Calculated properties

DFT-PBE gives a (010)-oriented Ge2N2O surface (Cmc21) (8.8 Å thick layer) a surface energy of 1.45 J/m2.
DFT-r2SCAN gives a (001)-oriented MnP-type NiGe surface (8.8 Å thick layer) a surface energy of 1.57 J/m2.
DFT-r2SCAN gives a (11-20)-oriented PdNa2C2 surface (P-3m1) (6.7 Å thick layer) a mean distance to the nearest neighbour of 1.895 Å, a distance between the film's outermost nuclei of 4.589 Å and a shortest distance between two atoms of 1.264 Å.
DFT-PBEsol predicts that a (110)-oriented InCdNiLi surface (F-43m) (4.5 Å thick layer) has a work function of 3.84 eV.
DFT-PBEsol predicts that a (100)-oriented NbTaCN surface (Imm2) (6.0 Å thick layer) (remark: doubtful: it includes the strain energy of another functional's geometry) has a surface energy of 3.11 J/m2.
DFT (LDA) gives a neutral vacant Sb site (Va_Sb) (next to 3 Ga and 1 In) in AlGaInSb3 (P3m1) (relative to the pure elements, supercell of 24 atoms) (remark: doubtful: it includes the strain energy of another functional's geometry) a defect formation energy of 2.78 eV.
TPSS gives a neutral vacant Al site (Va_Al) (next to 4 As) in Al4PAs2Sb (P3m1) (supercell size: 32 atoms) (remark: doubtful) a net spin moment of the cell of 0.924 μB.
DFT-PBEsol predicts that a neutral vacant C site (Va_C) (site 3 of 3) in NbTaHfC3 (Imm2) (supercell size: 30 atoms) has a density of states within about 0.4 eV of the Fermi level of 0.285 states/eV per atom.
DFT-r2SCAN gives AlIn2GaAs2P2 (Cmm2) an energy of formation of -0.46 eV/atom.
DFT-PBEsol predicts that CoMnB2 (Pmn21) has a volume of 7.8 Å³/atom.
DFT-PBEsol predicts that ZnHgCdTe3 (Imm2) has an energy of formation of -0.29 eV/atom.
SevenNet-0 (machine-learned potential) gives CuNa3K2Sb2 (R3m) a bulk modulus of 16 GPa.
DFT-PBEsol gives AlGaIn2Sc4N8 (Cm) a density of 5.845 g/cm³, a mean distance to the nearest neighbour of 2.177 Å, a lattice constant a of 20.42 Å, a lattice constant b of 3.154 Å, a lattice constant c of 5.475 Å and a β of the conventional cell of 94.91 °.
DFT-r2SCAN gives Sc3Ga2Al3N8 (Pm) a computed band gap of 3.28 eV.
DFT-PBEsol predicts that a (11-20)-oriented CuPt-ordered InAs0.5Sb0.5 surface (4.5 Å thick layer) has a surface energy of 0.39 J/m2.
PET-OMAD-S+D3(BJ) (machine-learned potential) gives InSbSeTe2 (R3m) a shear modulus (Hill average) of 18.82 GPa, a Young's modulus (Hill average) of 49.81 GPa, an elastic constant C11 of 77.32 GPa, an elastic constant C12 of 33.49 GPa, an elastic constant C13 of 37.33 GPa and an elastic constant C33 of 55.98 GPa.
RPBE gives the neutral Al self-interstitial (Al_i) in AlGaPN (Pmm2) (relative to the pure elements, supercell of 32 atoms) (remark: doubtful: it includes the strain energy of another functional's geometry) a defect formation energy of 2.61 eV.
DFT (LDA) predicts that an Al substitutional on Si (Al_Si) in TiSiO4 (P-6m2) (site fraction 1/6) (remark: doubtful: the moment doesn't fit the electron count, so bands are partly filled on this k-mesh) has a computed widest gap near the Fermi level of 3.931 eV and a computed gap between filled and empty levels of 0.000 eV.
DFT-PBE predicts that a N substitutional on C (N_C) (next to 3 Hf and 3 Ti) in TiHf2C3 (P-3m1) (site fraction 1/12) has a lattice constant a of 3.220 Å, a lattice constant c of 7.852 Å, a mean distance from the doped site to its 6 nearest neighbours of 2.266 Å and a change in volume per atom of -0.476 %.
HSEsol gives Mg2Si (Fm-3m) a computed band gap of 0.53 eV. Experiment gives it a band gap of 0.77 eV (antifluorite, 0 K).
RPBE gives a (110)-oriented SnCs2Br2I4 surface (Imm2) (13.7 Å thick layer) an electron affinity of 5.05 eV.
DFT-PBE predicts that a neutral interstitial F atom (F_i) in InSc4YN6 (C2) (supercell size: 36 atoms) has a computed widest gap near the Fermi level of 1.078 eV and a computed gap between filled and empty levels of 0.000 eV.
DFT-PBEsol gives a (010)-oriented ordered In0.5Ga0.5Sb surface (Cm) (8.6 Å thick layer) a mean distance to the nearest neighbour of 2.782 Å, a distance between the film's outermost nuclei of 6.399 Å and a shortest distance between two atoms of 2.679 Å.
DFT (LDA) gives ordered In0.5Ga0.5N (P-4m2) a computed gap between filled and empty levels of 0.167 eV.
WC gives the (010) surface of Ta2O5 (Cmmm) (6.5 Å film) an ionization energy of 5.67 eV.
MACE-MPA-0 (machine-learned potential) gives the (100) surface of ZrGeO4 (Cmmm) (9.8 Å film) a surface energy of 0.77 J/m2.
PBE+D3(BJ) predicts that the neutral Bi self-interstitial (Bi_i) in Bi2ScSbTe6 (Cm) (supercell size: 30 atoms) has a largest shift of a host atom of 0.343 Å.
DFT-r2SCAN gives BaSrHf2O6 (Cmmm) (remark: doubtful) a hole mass (harmonic mean over directions) of 1.544 m_e.
DFT-PBE gives a (110)-oriented Sn2Ni2TiHf surface (Pmn21) (3.8 Å thick layer) a surface energy of 1.70 J/m2.
DFT-r2SCAN predicts that ordered In0.75Ga0.25Te (Cmcm) has a volume of 32.8 Å³/atom.
SevenNet-0 (machine-learned potential) gives a (100)-oriented CuLiO2 surface (C2/m) (7.5 Å thick layer) a surface energy of 0.19 J/m2.
DFT-PBE gives a Cd substitutional on In (Cd_In) (site 3 of 3) in In6AsSb5 (P-4m2) (site fraction 1/12) (remark: doubtful) a net spin moment of the cell of 0.179 μB and a largest spin moment on one atom of 0.022 μB.